DFT results

We ran r2SCAN+rVV10 on antiperovskite Y3AlC and found that its crystal density is 4.38 g/cm^3, its E_hull (compound itself excluded from the hull) is -92 meV atom⁻¹, its cohesive energy Ec is 5.44 eV per atom and its total density of states (TDOS) at EF is 0.09 per eV per atom.

We ran r²SCAN on Hf1 N4 Zr2 (space group Cmcm, No. 63) and found that its crystal density is 8.14 g/cm^3, its E_hull (compound itself excluded from the hull) is 61 meV atom⁻¹ and its cohesive energy Ec is 7.04 eV per atom.

We ran r2SCAN+rVV10 on C3 S1 Ti4 (space group P63/mmc, No. 194) and found that its crystal density is 4.80 g/cm^3, its E_hull (compound itself excluded from the hull) is 11 meV atom⁻¹, its cohesive energy Ec is 6.96 eV per atom and its total density of states (TDOS) at EF is 0.19 per eV per atom.

We ran r²SCAN on O6 Si2 Ti1 (space group C2/c, No. 15) and found that its crystal density is 3.17 g/cm^3, its E_hull (compound itself excluded from the hull) is 24 meV atom⁻¹ and its cohesive energy Ec is 6.55 eV per atom.

When Sb1 Sc5 Se4 (space group R-3m, No. 166) is calculated with r²SCAN, the crystal density is 5.16 g/cm^3, the E_hull (compound itself excluded from the hull) is 39 meV atom⁻¹, the cohesive energy Ec is 4.94 eV per atom and the total density of states (TDOS) at EF is 0.54 per eV per atom.

We ran r²SCAN on C1 Zn1 Zr2 (space group Cmcm, No. 63) and found that its crystal density is 6.60 g/cm^3, its E_hull (compound itself excluded from the hull) is 10 meV atom⁻¹ and its total density of states (TDOS) at EF is 0.37 per eV per atom.

We ran r²SCAN on Al1 Mg2 Mn3 S8 (space group C2/m, No. 12) and found that its crystal density is 3.07 g/cm^3, its E_hull (compound itself excluded from the hull) is 53 meV atom⁻¹, its cohesive energy Ec is 4.03 eV per atom and its total density of states (TDOS) at EF is 0.20 per eV per atom.

We ran r²SCAN on MgBeO2 (space group I-42d) and found that its crystal density is 3.00 g/cm^3 and its cohesive energy Ec is 5.62 eV per atom.

When Y3PdO (space group Pnma) is calculated with r²SCAN, the crystal density is 6.23 g/cm^3, the E_hull (compound itself excluded from the hull) is 15 meV atom⁻¹, the cohesive energy Ec is 5.52 eV per atom and the total density of states (TDOS) at EF is 0.75 per eV per atom.

When CrGeO4 (space group C2/m) is calculated with r2SCAN+U, the crystal density is 5.52 g/cm^3, the E_hull (compound itself excluded from the hull) is 32 meV atom⁻¹ and the total density of states (TDOS) at EF is 0.02 per eV per atom.

We ran r2SCAN+rVV10 on Cl6 Cs2 Ho1 Na1 (space group Fm-3m, No. 225) and found that its crystal density is 3.71 g/cm^3 and its E_hull (compound itself excluded from the hull) is -30 meV atom⁻¹.

When Magnéli phase V9O17 is calculated with r2SCAN+U, the crystal density is 4.65 g/cm^3 and the E_hull (compound itself excluded from the hull) is 3 meV atom⁻¹.

We ran r2SCAN+U on Ba4Au2O7 (space group P21/c) and found that its crystal density is 7.68 g/cm^3 and its E_hull (compound itself excluded from the hull) is 8 meV atom⁻¹.

When barium metasilicate (space group P-1, No. 2) is calculated with r²SCAN, the crystal density is 4.37 g/cm^3, the E_hull (compound itself excluded from the hull) is 28 meV atom⁻¹ and the cohesive energy Ec is 6.26 eV per atom. As measured, BaSiO3 (P212121) has a density of 4.4 g/cm³ (given as specific gravity).

When cubic potassium metaaluminate is calculated with r²SCAN, the crystal density is 2.56 g/cm^3, the E_hull (compound itself excluded from the hull) is 80 meV atom⁻¹ and the cohesive energy Ec is 5.26 eV per atom.

We ran r²SCAN on Cu2 S1 Si1 Te2 (space group Cmc21, No. 36) and found that its crystal density is 5.37 g/cm^3, its E_hull (compound itself excluded from the hull) is 91 meV atom⁻¹ and its cohesive energy Ec is 3.52 eV per atom.

When Mn2Te3O8 (space group C2/c) is calculated with r2SCAN+U, the crystal density is 4.99 g/cm^3 and the E_hull (compound itself excluded from the hull) is -18 meV atom⁻¹.

We ran r²SCAN on Ba2YReO6 (space group Fm-3m) and found that its crystal density is 7.28 g/cm^3, its E_hull (compound itself excluded from the hull) is -24 meV atom⁻¹, its cohesive energy Ec is 6.20 eV per atom and its total density of states (TDOS) at EF is 0.40 per eV per atom.

When Ba1 Ge2 P2 (space group P42mc, No. 105) is calculated with r²SCAN, the crystal density is 4.57 g/cm^3, the E_hull (compound itself excluded from the hull) is -21 meV atom⁻¹ and the cohesive energy Ec is 3.94 eV per atom. Measurements on it find a density of 4.6 g/cm³ (single crystal, measured density).

We ran r²SCAN on S6 Sc5 (space group C2/m, No. 12) and found that its crystal density is 3.31 g/cm^3, its E_hull (compound itself excluded from the hull) is -30 meV atom⁻¹, its cohesive energy Ec is 5.65 eV per atom and its total density of states (TDOS) at EF is 0.43 per eV per atom.

When B1 Si2 Ti6 (space group P-62m, No. 189) is calculated with r²SCAN, the crystal density is 4.48 g/cm^3, the E_hull (compound itself excluded from the hull) is -21 meV atom⁻¹, the cohesive energy Ec is 5.53 eV per atom and the total density of states (TDOS) at EF is 0.51 per eV per atom.

When SrDy2O4 (space group Pnma) is calculated with r²SCAN, the crystal density is 7.76 g/cm^3 and the E_hull (compound itself excluded from the hull) is -9 meV atom⁻¹.

We ran r2SCAN+U on Ca1 Fe1 O6 Te1 (space group C2, No. 5) and found that its crystal density is 4.66 g/cm^3 and its E_hull (compound itself excluded from the hull) is 33 meV atom⁻¹.

We ran r²SCAN on CsCl-type MnZn and found that its crystal density is 7.09 g/cm^3, its E_hull (compound itself excluded from the hull) is -11 meV atom⁻¹, its cohesive energy Ec is 2.46 eV per atom and its total density of states (TDOS) at EF is 0.38 per eV per atom.